| formula | symmetry | system | method | remark | result |
|---|---|---|---|---|---|
| Sc₂GaN₃(101̄0) surface | P3̄m1 | 8.2 Å thick | PW91 | - | IP 4.32 eV |
| Ga3AsP2O12 | C2 | - | SevenNet-0+D3(BJ) (machine-learned potential) | - | bulk modulus 38 GPa |
| NbMoN2 | Pmm2 | - | DFT (r2SCAN) | - | density of states within about 0.4 eV of the Fermi energy 0.385 states/eV per atom |
| spinel Ga₂ZnO₄ | Fd3̄m | neutral Zn vacancy (V_{Zn}), 28-atom cell, chemical potentials of the pure elements | WC | doubtful: it includes the strain energy of another functional's geometry | defect formation enthalpy ΔH_f 6.78 eV |
| InCuSe₂(100) surface | Pmn2₁ | 6.2 Å thick | DFT (PBE) | - | average nearest-neighbor distance 2.456 angstrom; vertical distance between the film's topmost and bottommost nuclei 4.593 angstrom; minimum atomic pair distance r_min 2.382 angstrom |
| Pt₅SbSi | P4/mmm | substitutional Ir on the Pt site (Ir_{Pt}) (11-fold site), x_Ir = 10% | DFT-LDA | - | density of states within about 0.4 eV of the Fermi energy 0.327 states/eV per atom |
| MoW₂Ge₆ | C222 | - | DFT (PBEsol) | - | formation energy -0.03 eV atom⁻¹ |
| AgYTe₂(100) surface | P4̄2₁m | 13.8 Å thick | DFT-LDA | - | IP 5.42 eV |
| ordered Ga₀.₂Al₀.₈Sb(112̄0) surface | R3m | 8.7 Å thick | PBE+D3(BJ) | - | IP 4.80 eV |
| AlTi(001) surface | C2/m | 8.6 Å thick | EAM (force field) | - | surface energy γ 1.19 J/m^2 |
| La2TaNbO8 | P2 | Y substituting for La (site 1 of 2), 1 in 4 | HSE06@PBE | - | computed maximum gap around the Fermi energy 5.537 eV; computed HOMO-LUMO gap 5.537 eV |
| Pb₂Mo(0001) surface | P6₂22 | 7.6 Å thick | DFT (PBEsol) | - | vacuum work function 4.21 eV |